DFT results

compound & case & functional & remark & net Ru growth per cycle at 100 °C [atoms/nm²] \\
\hline
thermal ALD of Ru on Ru(0001) from Ru(dmpd)2, then O3, then H2 & doses: 10 Pa for 2 s then 100 Pa for 10 s then 100 Pa for 10 s, with 5 s purges, dmpd: 2,4-dimethylpentadienyl & a mean-field microkinetic model on optB88-vdW//rev-vdW-DF2 (worse than guessing on published processes) & this model missed its lab check; the model has no sink for the precursor's carbon, so any that stays limits growth; no growth of Ru, with solid RuO2 favoured; that may be false, as this functional puts deposition too far uphill & 0.00 \\